* rhombohedral RbK2Cu3P2 (R-3m, #166), +2.25% [11-20] uniaxial strain: r2SCAN+rVV10 (remark: doubtful) m_e* 0.40 mₑ
* hexagonal PtAu5 (P-62m, #189): DFT (PBEsol) (remark: doubtful) volume per atom 16.6 Å³ per atom
* monoclinic TlCrIO6 (C2, #5), up-up-down spin configuration: Hartree-Fock (remark: doubtful: the k-mesh, or the interpolation on it, may be too coarse) E − E(FM start) -3.671 meV per Cr atom
* orthorhombic MgLaIrGe2 (F222, #22), ordered F222 structure: optPBE-vdW density of states within about 0.4 eV of the Fermi energy 0.489 states/eV per atom
* rhombohedral Sc3In3SnSe8 (R-3m, #166), at 4 GPa: SG4 density of states within about 0.4 eV of the Fermi energy 0.255 states/eV per atom
* orthorhombic SbN2F5 (Immm, #71): rev-vdW-DF2 heat of formation -1.69 eV/atom
* Pt10PbGe (Pmmm): r2SCAN+rVV10 heat of formation -0.08 eV/atom
* KMnBr6 (R-3), on the lattice of KReBr6: DFT (PBEsol) total magnetic moment per atom 0.40 μB per atom
* tetragonal Ba2Pd4AuSb3 (P-4m2, #115): SevenNet-l3i5 (machine-learned potential) lowest zone-center optical phonon frequency (negative if imaginary) -29.85 cm⁻¹
* trigonal ScInN2 (P3m1, #156), -3.6% [0001] uniaxial strain: r2SCAN+rVV10 m_e* 0.20 mₑ
* rhombohedral Li6WO6 (R-3, #148): DFT (PBEsol) heat of formation -2.19 eV/atom
* foordite SnNb2O6, +4.5% biaxial strain in (001), no Poisson relaxation: r2SCAN meta-GGA (remark: doubtful) strain energy 39.88 meV/atom